Calculated properties

| Crystal | Space group | System | Method | Nearest-neighbour Ar–Zn distance, charge state +2 [angstrom] | Nearest-neighbour Ar–Zn distance, charge state 0 [angstrom] |
|---|---|---|---|---|---|
| zinc-blende ZnSe | F-43m | interstitial Ar | DD-RSH-CAM | 2.56 | 2.60 |